Simulation summary

compound	system	theory	remark	result
baddeleyite-type HfO2	Pb_Hf, net spin 1 μB at charge +1 and 0 μB at charge 0	hybrid DFT (HSE06)	-	configuration coordinate displacement ΔQ for the +1/0 transition 3.14 amu^½ Å; largest single-atom relaxation between charge states +1 and 0 0.14 Å
beta-Si3N4	N_i, net spin 1 μB at charge -2 and 0 μB at charge -3, in a metastable form at charge -3	HISS	one charge is never the lowest (negative U)	configuration coordinate displacement ΔQ for the -2/-3 transition 1.55 amu^½ Å; largest single-atom relaxation between charge states -2 and -3 0.22 Å